formula & space group & system & method & remark & result \\
\hline
ordered Hf0.2Ti0.8N & I4/mmm & under uniaxial strain of +0.75% in the [110] direction & PET-MAD-S 1.6 (machine-learned potential) & - & strain energy 0.863 meV per atom; uniaxial stress (+ tensile, − compressive) 3.658 GPa \\
Ti4Mo3 & C2/m & under biaxial strain of -3% in the (100) plane & EAM (force field) & - & strain energy 29.06 meV per atom; mean in-plane stress (negative in compression) -9.633 GPa \\
36H-SiC & P3m1 & +6.75% shear strain between [0001] and [11-20] & r2SCAN & - & strain energy 25.50 meV per atom; shear component of the stress tensor 11.65 GPa \\
SnGe2C3Si2 & P1 & +1.2% biaxial strain in the (001) plane & PBEsol & - & strain energy 2.982 meV per atom; mean in-plane stress (negative in compression) 2.853 GPa \\
zinc-blende boron nitride & - & shear strain of +1.2% between the [110] and [001] directions & PET-OMAD-S+D3(BJ) (machine-learned potential) & - & strain energy 1.019 meV per atom; shear component of the stress tensor 4.841 GPa \\
WTiSi2 & Pmn2_1 & -3.6% biaxial (010) strain at constant perpendicular cell length & PET-MAD-S 1.6 (machine-learned potential) & doubtful: it relaxed to a cell whose proportions differ from the given one's by over 8% & strain energy 56.36 meV per atom; mean in-plane stress (negative in compression) -19.11 GPa \\
ordered GaP0.2As0.8 & Imm2 & under biaxial strain of -1.5% in the (001) plane & PBEsol & - & strain energy 4.056 meV per atom; mean in-plane stress (negative in compression) -1.897 GPa \\
CsGaTe2 & Ama2 & shear strain of +0.75% between the [100] and [001] directions & PET-MAD-S 1.6 (machine-learned potential) & - & strain energy 0.027 meV per atom; shear component of the stress tensor 0.021 GPa \\
Cu2ZnGeS2Te2 & C2 & +2.4% biaxial (001) strain at constant perpendicular cell length & r2SCAN & - & strain energy 11.74 meV per atom; mean in-plane stress (negative in compression) 3.280 GPa \\
PbCd3SeTe3 & Pmm2 & under biaxial strain of -0.5% in the (001) plane & PET-OMat-S (machine-learned potential) & - & strain energy 0.167 meV per atom; mean in-plane stress (negative in compression) -0.143 GPa \\
cubic magnesium germanide & - & under biaxial strain of -1% in the (111) plane & r2SCAN & - & strain energy 2.006 meV per atom; mean in-plane stress (negative in compression) -1.438 GPa \\
oxammite (C2H10N2O5) & - & under biaxial strain of +0.8% in the (100) plane & SevenNet-0+D3(BJ) (machine-learned potential) & - & strain energy 0.194 meV per atom; mean in-plane stress (negative in compression) 0.469 GPa \\
CaC4O4 & I41/amd & -1.6% uniaxial strain along [100] & r2SCAN & - & strain energy 1.642 meV per atom; uniaxial stress (+ tensile, − compressive) -2.191 GPa \\
Fe2Pd3Ni3 & Pm & under biaxial strain of +1.5% in the (001) plane & EAM (force field) & - & strain energy 4.431 meV per atom; mean in-plane stress (negative in compression) 3.596 GPa \\
Bi2Sb4SeTe8 & Cm & under biaxial strain of +1.2% in the (001) plane & MACE-MPA-0+D3(BJ) (machine-learned potential) & - & strain energy 1.452 meV per atom; mean in-plane stress (negative in compression) 0.598 GPa \\
C6H6N4O2 & P-1 & under biaxial strain of -1% in the (100) plane & r2SCAN+D3(BJ) & - & strain energy 0.259 meV per atom; mean in-plane stress (negative in compression) -0.542 GPa \\
tetradymite-type Sb2SeTe2 & R-3m & under biaxial strain of -2% in the (11-20) plane & r2SCAN+D3(BJ) & - & strain energy 5.806 meV per atom; mean in-plane stress (negative in compression) -1.549 GPa \\
ordered Mg0.25Hg0.75S & R3m & under biaxial strain of +1.6% in the (0001) plane & MS0 & - & strain energy 3.942 meV per atom; mean in-plane stress (negative in compression) 1.610 GPa \\
Fe5Pt4Ni & P4/mmm & under uniaxial strain of +1.5% in the [001] direction & EAM (force field) & - & strain energy 0.410 meV per atom; uniaxial stress (+ tensile, − compressive) 0.723 GPa \\
RaAg2SiS4 & I222 & shear strain of +3.6% between the [010] and [001] directions & PET-MAD-S 1.6+D3(BJ) (machine-learned potential) & doubtful & strain energy 1.189 meV per atom; shear component of the stress tensor 0.551 GPa \\
In3Ga4BSb8 & P3m1 & +2.4% uniaxial deformation along [11-20], cell otherwise fixed & PBEsol & - & strain energy 3.667 meV per atom; uniaxial stress (+ tensile, − compressive) 1.864 GPa \\
ordered In0.75Ga0.25Se0.75S0.25 & Cm & under biaxial strain of +1% in the (100) plane & MACE-MPA-0+D3(BJ) (machine-learned potential) & - & strain energy 1.691 meV per atom; mean in-plane stress (negative in compression) 0.939 GPa \\
ordered Hf0.5Zr0.5SiC2 & P3m1 & under biaxial strain of +1.5% in the (0001) plane & PET-OMAD-S (machine-learned potential) & - & strain energy 5.770 meV per atom; mean in-plane stress (negative in compression) 4.572 GPa \\
CdBr2 & - & sheet, +2% uniaxial strain in its plane, at right angles to a shortest lattice vector & r2SCAN & - & strain energy 1.220 meV per atom; uniaxial stress (tension positive) 0.508 N/m \\